{"compound": "CH2CH2CHCHCH ring adsorbed on Al/Ru-terminated RuAl(110)", "method": "r2SCAN+rVV10//rev-vdW-DF2", "remark": "the same calculation in rev-vdW-DF2 missed its lab check; the slab's lower magnetic state isn't used", "formation energy (against CH4(g) and H2(g)) [eV]": 4.22}
{"compound": "CH3CH(CH3)NCHCH adsorbate on Ni2Al3(10-11), Al-terminated", "method": "optB88-vdW//rev-vdW-DF2", "remark": "the same calculation in rev-vdW-DF2 missed its lab check", "formation energy (against CH4(g), NH3(g) and H2(g)) [eV]": 2.55}
{"compound": "Si adatom on Ru(0001) precovered with 12.6 Si atoms per nm²", "system": "lateral cell area: 1.59 nm²", "method": "r2SCAN+rVV10//rev-vdW-DF2", "remark": "the same calculation in rev-vdW-DF2 missed its lab check on clean surfaces; the layer has a lower arrangement that the search missed; the search may have missed a lower arrangement of the layer", "formation energy (against SiH4(g) and H2(g)) [eV]": -0.97}
{"compound": "SiCl2I on Co/Si-terminated CoSi2(110)", "method": "rev-vdW-DF2", "remark": "this method missed its lab check; some starts fell apart, so it may be short-lived", "formation energy (against HCl(g), SiH4(g), HI(g) and H2(g)) [eV]": -3.86}